DFT results

(101)-oriented AgCoHf₄ surface [P4/mmm], 9.1 Å film; PBEsol; work function: 3.30 eV
Au₂BaSe₄Sn [I222]; HSE06; volume: 30.2 Å³ per atom
LaNa₂SSbTe₃ [Pm]; r2SCAN; mean distance from Te to its 6 nearest neighbours: 3.223 Å; mean distance from S to its 6 nearest neighbours: 3.015 Å
Ag₃Cd₃Mg₂ [P6̄m2], neutral missing Cd atom (V_Cd), 24-atom cell; PBEsol (remark: doubtful); density of states within about 0.4 eV of the Fermi level: 0.287 states/eV per atom